Calculated properties

At the HSE06 level, the (0 1 0) surface plane of double perovskite Ca$_2$NiWO$_6$ (8.3 Å thick film) shows an ionization potential (IP) of 6.40 eV.
At the HSE06+D3 level, a two-dimensional structure of InAt$_3$ in C2/m, #12 (thickness of 2 layers) shows a computed minimum direct band gap of 2.125 eV and a harmonic mean of the directional hole effective masses of 0.488 m₀.
According to HSE06, the (1 0 0) surface plane of Pd$_7$Cu$_5$ in C2/m, #12 (3.6 Å thick film) has a work function φ of 4.65 eV.
According to r²SCAN+D3(BJ)-ATM, Ag substituting for Ru (Ag$_{Ru}$) in RuRh$_4$Al$_5$ in P4/mmm, #123 (site fraction 1/4) has an energy of substitution of 1.61 eV.
According to PBEsol, LaPd$_4$Sn$_2$ in P4$_2$/mnm, #136 has a V/N of 19.3 Å^3/atom.
According to rev-vdW-DF2, Re substituting for Ge in thortveitite-type Sc2Ge2O7 in C2/m (1 in 6) has a total magnetization of the cell of 0.999 Bohr magnetons and a maximum local spin moment of 0.778 Bohr magnetons.
According to PET-OMat-S (machine-learned potential), WRh$_3$Al$_2$ in P4/mmm, #123 has a lowest q = 0 optical phonon frequency ν$_{opt}$ (minus sign if imaginary) of 104.6 1/cm.
At the r2SCAN level, a neutral In-on-Se antisite defect (In$_{Se}$) (next to 1 Ge and 3 In) in SnGeIn$_4$Se$_8$ in R3m, #160 (28-site supercell) shows a mean radial displacement of the defect's first coordination shell (positive outward) of 0.069 Å and a max. displacement of host atoms of 0.985 Å.
At the HSEsol level, the (1 1 0) surface plane of WCu$_4$Al$_3$ in P4/mmm, #123 (3.9 Å thick film) shows a work function φ of 4.42 eV.
According to HSE06, a neutral O vacancy (V$_{O}$) (site 1 of 3) in SrHfP$_2$O$_8$ in C2/m, #12 (36-atom host supercell, chemical potentials taken from the elemental phases) has an E$_{form}$ of 4.80 eV.
At the r2SCAN level, the (101) surface of YGeS in P4/nmm (6.9 Å film) shows an ionization potential (IP) of 5.17 eV.
According to HSE12s, the (1 0 0) surface plane of YCo$_4$Sn$_2$Ge$_4$ in I$\bar{4}$2m, #121 (9.8 Å thick film) has a work function φ of 4.47 eV.
At the PBEsol level, a neutral Zr vacancy (V$_{Zr}$) (next to 3 N) in Zr$_4$Sn$_2$CN in P$\bar{3}$m1, #164 (32-atom host supercell, chemical potentials taken from the elemental phases) (remark: doubtful) shows an E$_{form}$ of 2.96 eV.
According to r2SCAN, a (001)-oriented film of SrMg$_6$La$_5$ (approximately 8 Å thick, {110} in cubic notation, with lutetium replacing the outermost lanthanum) (remark: doubtful) has a near-Fermi-level density of states (DOS, window half-width ≈ 0.2 eV) of 1.050 states/eV per atom.
According to MS0, Ru substituting for Ir (Ru$_{Ir}$) in MgTaIrZn in F$\bar{4}$3m, #216 (site fraction 1/8) (remark: doubtful: the cell isn't fully relaxed) has an energy of substitution of 0.80 eV.
According to r2SCAN, NbAuAl in P$\bar{6}$m2, #187 has a near-Fermi-level density of states (DOS, window half-width ≈ 0.4 eV) of 0.575 states/eV per atom.